Q: What does HSE06-D3(BJ) on r²SCAN+rVV10 geometries give for one NO molecule on free-standing monolayer h-BN with a triangular nine-atom hole (six B and three N) whose 9 rim atoms each carry one H (remark: r2SCAN+rVV10 missed its lab check on the few such cases measured)?
A: The adsorption energy (in its physisorption well on the way out, negative if bound) is -0.175 eV and the adsorption energy (in its physisorption well on the way in, negative if bound) is -0.150 eV.

Task: estimate the r2SCAN result for the Alᵢ defect in HfAl (Cmcm) (remark: this method missed its lab check on diffusion in compounds).
Answer: E_m (∥ a) 0.31 eV, Q_a (E_f + E_m), stoichiometric crystal at 300 °C 3.59 eV, E_m along b 1.61 eV, E_f + E_m for diffusion along [010], stoichiometric crystal at 300 °C 4.90 eV, c-axis migration barrier 1.52 eV and defect formation energy plus migration barrier along the c axis, stoichiometric crystal at 300 °C 4.80 eV

Task: estimate the LAK + Boltzmann transport result for C54 TiSi2(001) with one surface Si vacancy per cell (157 Å² surface cell, with a the shortest axis and c the longest) (remark: the same calculation in r2SCAN missed its lab check on pure metals; the bare face reconstructs in this cell; includes a change of the whole surface's reconstruction).
Answer: complement of the specularity parameter, 1 - p (0 for specular scattering) 0.472, surface-scattering contribution to the resistivity–thickness product per surface, thick-film limit, averaged over current directions 7.73 μΩ cm nm, Δρ·d per surface, thick-film limit, I ∥ [100] 8.09 μΩ cm nm, Δρ·d per surface, thick-film limit, I ∥ [010] 7.37 μΩ cm nm, diffuse scattering cross-section per defect, σ_diff 32.0 Å² and defect-induced increase in the resistivity-thickness product, scaled to a defect density of 1 nm⁻² 5.24 μΩ cm nm

Task: estimate the r²SCAN-D4/SMD//B3LYP-D4 with 12 explicit outer waters result for [Ni(H₂O)₆]²⁺ + C₁₀H₈N₂ = [Ni(C₁₀H₈N₂)(H₂O)₄]²⁺ + 2 H₂O (aqueous) (ligand, in any protonation state: 2,2′-bipyridine) (remark: the same calculation in ωB97M-V/SMD missed its lab check; the method's mean absolute error on like measurements is 1.9 log units).
Answer: log K for binding at 25 °C 11.2

Q: What does RPBE on r²SCAN geometries give for copper impurity atoms dissolved in tantalum metal (Im3̄m) (remark: the same calculation in r2SCAN missed its lab check on differences between solutes)?
A: The Q_vac (equilibrium, from the most stable site) is 3.56 eV.

Task: estimate the r2SCAN result for a Zn atom (neighbours O at 1.90, 1.92, 1.93 and 1.94 Å; nearest metal Zn at 2.89 Å; 4.36 Å from the defect) at an O vacancy holding two H (charge +1; as two H on metals; the missing O was bonded to 4 Zn; nearest metals Zn at 1.8 Å, Zn at 2.1 Å, Zn at 2.5 Å, Zn at 2.8 Å and Ga at 3.4 Å) in amorphous indium gallium zinc oxide with an atomic ratio of In:Ga:Zn = 1:3:6 (remark: a learned potential made the glass; the structure isn't a minimum in HSE06; the isotropic part lacks core polarization; this form is never the stable one in HSE06).
Answer: isotropic ⁶⁷Zn hyperfine coupling constant -49.2 MHz, principal value of A(⁶⁷Zn) with the smallest magnitude -36.6 MHz, intermediate-magnitude principal value of the ⁶⁷Zn hyperfine tensor -43.0 MHz and principal ⁶⁷Zn hyperfine coupling constant of largest magnitude -68.0 MHz

Task: estimate the transition-state theory on rev-vdW-DF2//r²SCAN+rVV10 result for the etch step *RuF + *F → RuF2(g) (the Ru is an adatom, and takes F from the terrace) on Ru(0001) with its terrace covered by 4.0 F per nm² (simulation cell with a 1.01 nm² cross-section parallel to the surface) (remark: not checked against measurements; the products lie above the transition state).
Answer: base-10 logarithm of the rate constant over the barrier, in s⁻¹, at 25 °C 3.6, base-10 logarithm of the rate constant over the barrier, in s⁻¹, at 250 °C 7.4 and base-10 logarithm of the rate constant over the barrier, in s⁻¹, at 600 °C 9.5

Q: What does r²SCAN+rVV10 give for a t-HfO₂ (112) slab in vacuum (P42/nmc, 8 cation layers) (hkl in the 3.6 × 3.6 × 5.2 Å cell setting, 2 H₂O/36 Å² adsorbed on each face) (remark: not checked against measurements; it may have no barrier to the lower form; only metastable)?
A: The effective coordination number (ECoN) of cation layer 1, counted from the surface (average of the two surfaces) is 6.6, the effective coordination number (ECoN) of cation layer 2, counted from the surface (average of the two surfaces) is 6.2, the effective coordination number (ECoN) of cation layer 3, counted from the surface (average of the two surfaces) is 7.1 and the effective coordination number (ECoN) of cation layer 4, counted from the surface (average of the two surfaces) is 6.6.

Q: What does r2SCAN give for an O vacancy in a stack of orthorhombic Hf0.5Zr0.5O2 between W(001) electrodes with 6.0 more O per nm² (7.5×10¹³ defects/cm² in orthorhombic Hf₀.₅Zr₀.₅O₂, on sites bonded to 2 Hf and 1 Zr, 8.9 Å from the electrode's outermost atomic layer at interface 2) (remark: one site in one model)?
A: The electron transfer to the electrode from the defect (QTAIM/Bader), number of electrons is 0.81 and the shortest Zr-Hf distance across the vacancy is 3.90 Å.

Task: estimate the PBEsol (partly with r²SCAN force constants) + T-matrix and Boltzmann transport result for the Zn_Ga defect in zinc-blende gallium antimonide (q = -1, n_def = 1 × 10²⁰ cm⁻³, no scattering by free carriers) (remark: the same calculation in r2SCAN missed its lab check on dopants that give free carriers; the defect's scattering is probably a little low; the host's gap nearly or wholly closes in this functional).
Answer: loss of lattice thermal conductivity (LTC) at 300 K 9.0 % and defect-induced thermal resistivity at 300 K 3.3 m K/kW

Q: What does DD-RSH-CAM give for interstitial Cr in beta-MoSi2 (P6222) (remark: a lower state may be missing; this method missed its lab check)?
A: The maximum stable charge state is 0.00 e.

Q: What does harmonic transition-state theory on rev-vdW-DF2 give for the loss of one H atom from adsorbed CH₃CH₂CH₂C to the Ni/Si-terminated NiSi(111) surface, leaving CH₃CH₂CHC* and H* (remark: this method missed its lab check on barriers)?
A: The lg(k_fwd/s⁻¹) at 200 °C is 6.4, the lg(k_fwd/s⁻¹) at 300 °C is 7.5, the lg(k_fwd/s⁻¹) at 400 °C is 8.3 and the log10(k_rev/s⁻¹) at 300 °C, per site at unit coverages is 4.5.

Task: estimate the harmonic transition-state theory on optB88-vdW//rev-vdW-DF2 result for the surface step SiCl₂(ads) → SiCl(ads) + Cl(ads) on CsCl-structured RuSi(110) with mixed Ru/Si termination (remark: the same calculation in rev-vdW-DF2 missed its lab check on barriers).
Answer: lg(k_fwd/s⁻¹) at 200 °C 6.4, lg(k_fwd/s⁻¹) at 300 °C 7.5, lg(k_fwd/s⁻¹) at 400 °C 8.2, log10(k_rev/s⁻¹) at 300 °C, per site at unit coverages 11.4 and common logarithm of the reaction probability per molecule striking the surface from the gas at 300 °C 0.0

Task: estimate the r²SCAN+rVV10 result for polar orthorhombic (Pca21) ZrO₂ with Si on 3.12% of the cation sites (zero pressure, one Zr₃₁SiO₆₄ SQS).
Answer: volumetric mass density 5.954 g/cm^3 and effective IR-active phonon frequency 299 1/cm

Task: estimate the PBEsol result for polar o-ZrO₂ with 12.5% of the cations replaced by La and 3.12% of the O sites left vacant as compensation (ε_biax = 0%, (001) film, one Zr₂₈La₄O₆₂ SQS, monodomain, axes: 1 long, 3 along P (P = 0 in fluorite)) (remark: not checked against measurements; the polar phase is strongly distorted).
Answer: elastic constant C11 287 GPa, elastic constant C22 362 GPa, elastic constant C33 352 GPa, elastic constant C23 133 GPa, elastic constant C13 96 GPa and elastic constant C12 118 GPa

Q: What does rev-vdW-DF2 give for the band of the O-H stretch of OH bonded to Si (2 modes per cell) at the reacting site before the step O-H* + SiHCl3 → O-SiHCl2* + HCl on a-SiO₂ with 4.1 surface OH sites per nm² (cell covering 1.5 square nanometres) (remark: such values missed their lab check in r2SCAN+rVV10; one small patch, and a learned potential made the glass)?
A: The harmonic band position averaged over modes with intensities as weights is 3716 1/cm.

Q: What does r²SCAN+rVV10 give for a t-HfO₂ (101) slab in vacuum (P42/nmc, 6 cation layers) (indexed on a 3.6 × 3.6 × 5.2 Å cell, 1×2 cell, bare, doped with 1 Si for Hf per 89 Å² cell, dopants in the outermost cation layer) (remark: not checked against measurements; the doped film is only metastable)?
A: The ⟨ECoN⟩ of Si is 3.9, the average Si–ligand distance in the first coordination shell is 1.646 Å, the mean QTAIM charge of Si is 3.19 e and the average change in bond vectors far from the dopants is 0.15 Å.

Q: What does harmonic transition-state theory on r²SCAN+rVV10//rev-vdW-DF2 give for the CHCHCHCHCCC + O → CCHCHCHCCC + OH reaction with all species adsorbed on Mo(110) (remark: the same calculation in rev-vdW-DF2 missed its lab check on barriers)?
A: The log10 of the forward rate constant in s⁻¹ at 200 °C, per site at unit coverages is -1.3, the log10 of the forward rate constant in s⁻¹ at 300 °C, per site at unit coverages is 1.2, the log10 of the forward rate constant in s⁻¹ at 400 °C, per site at unit coverages is 3.0 and the log10(k_rev/s⁻¹) at 300 °C, per site at unit coverages is 6.8.

Task: estimate the ωB97M-V/C-PCM//B3LYP-D4 result for the aqueous cleavage of the Si-N bond of Si(NHSiH3)2F-NHSiH3 (a cluster model of silicon nitride) by H3PO4 (3 further explicit waters, etchant at 1 mol/L, an alternative to the lowest path found, associative path) (remark: this method missed its lab check; ωB97M-V's Si-N barriers are far below those from measured etch rates).
Answer: ΔG‡(25 °C, largest rise from reactants or any earlier minimum) 55.8 kJ mol⁻¹

Q: What does vdW-DF2 give for Et2S adsorbed on bare Cu(111) (coverage 1.14 per nm², intact) (remark: the same calculation in r2SCAN+rVV10 missed its lab check)?
A: The adsorption energy (negative if bound) is -0.65 eV.

Q: What does r²SCAN+rVV10 give for the reaction Hf-O + HF → Hf-F + H-O of one molecule with one Hf-O bond in Hf₂Si₂O₅N₂ in non-crystalline form (at one 2.04 Å bond picked for a low transition state, with the attacked Hf bonded to 2 N and 3 O, and the leaving O to 3 Hf at angles of 100° and 143° to the bond, at the transition state) (remark: a learned potential made the glass; the attacked bond doesn't fully break)?
A: The QTAIM charge of the attacked Hf center is 2.55 e, the AIM charge on the departing oxygen atom is -1.32 e, the Bader effective charge of the F atom originating from the molecule is -0.78 e and the Bader charge of the transferred hydrogen is 0.74 e.

Task: estimate the HSE06 + transition-state theory with r²SCAN prefactors result for interstitial molecular H₂ in amorphous In-Ga-Zn-O with In:Ga:Zn of 2:1:3 (averaged over sites neighbouring voids) (remark: a learned potential made the glass; not checked against measurements).
Answer: lg of the lowest-barrier H₂ → metal–H + hydroxyl rate in s⁻¹, 0 charge state, 100 °C 6.4, lg of the lowest-barrier H₂ → metal–H + hydroxyl rate in s⁻¹, 0 charge state, 250 °C 8.0 and lg of the lowest-barrier H₂ → metal–H + hydroxyl rate in s⁻¹, 0 charge state, 400 °C 9.0

Task: estimate the B2GP-PLYP-D3(BJ)//ωB97X-D3(BJ) result for the gas-phase dissociative ionization e⁻ + AlMe3 → AlMe2⁺ + CH3 + 2 e⁻ (remark: not checked against measurements).
Answer: thermodynamic energy threshold E_thr at 0 K 9.55 eV

Q: What does r²SCAN+rVV10 give for the etch step HBr(g) → Br (on 2 La) + H (on 1 O) (HBr splitting its H-Br bond, starting over La and O) on hexagonal La₂O₃(0001) with no adsorbed species (simulation cell with a 1.20 nm² cross-section parallel to the surface) (remark: not checked against measurements; no saddle was found; the barrier from the intact adsorbed state is unknown)?
A: The activation energy referenced to the starting configuration of the path is 0.00 eV.